DFT results

V_O at the 180° domain wall parallel to (100) in the polar orthorhombic Pca2₁ phase of Hf0.5Zr0.5O2 (tetragonal pattern preserved, polar layers aligned, layered cation ordering along c, charge state 0, defect at (0.25, 0.75, 0.25) in the nonpolar parent cell, 3-fold coordinated O site, one defect per 51 Å² of wall area) was studied in PBEsol on r2SCAN+rVV10 geometries (remark: not checked against measurements), where its absolute domain-to-domain energy difference of the defect equals 0.015 eV.

Within r2SCAN on r2SCAN+rVV10 geometries, Gd in place of Al at the 180° domain wall on (21-30) in wurtzite AlN (an IDB* with a kink every 2½ cells, whose step moves those kinks, charge 0, one defect per 82 Å² of wall) (remark: not checked against measurements) is found to have an absolute domain-to-domain energy difference of the defect of 0.000 eV.